Q: What does WC give for a neutral Ti monovacancy in rutile titanium dioxide (24-atom cell) (remark: doubtful: the moment doesn't fit the electron count, so bands are partly filled on this k-mesh)?
A: The total spin magnetic moment of the cell is 3.657 μ_B and the max. atomic spin moment m_s is 0.284 μ_B.